* BaVAs2O8 (C2/m), (001) biaxial strain, ε = +0.5%: DFT-HSE06 net magnetic moment μ 0.08 μB per atom
* Zn5HgSe3Te3 (P3m1), at 1.5 GPa: HSE12 calculated band gap E_g 1.59 eV
* TiSnPtS6 (R3), +2% biaxial strain in the (0001) plane: TASK (remark: doubtful) average electron effective mass 1.34 m0
* MnCuCo4Sn2 (P4/mmm), (001) biaxial strain, ε = +1.5%: PET-OMat-S (machine-learned potential) V/N 13.5 A^3/atom
* CuNbS3 (P2_1/m): rev-vdW-DF2 calculated band gap E_g 0.00 eV
* KVHFBr2 (Pmmm), same cell size and shape as KVHFCl2: DFT-HSE06 max. atomic spin moment m_s 1.896 μ_B
* TiPt2Al (P4/mmm): DFT-PBEsol C13 185.1 GPa, C33 285.4 GPa, C44 116.2 GPa, ν (Hill average) 0.330, speed of sound (longitudinal, polycrystalline) 4.911 km s⁻¹, transverse elastic wave velocity in the polycrystal 2.473 km s⁻¹
* Na2AuCoO4 (Pm), (100) biaxial strain, ε = +2%: PBEsol+U max. atomic spin moment m_s 1.673 μ_B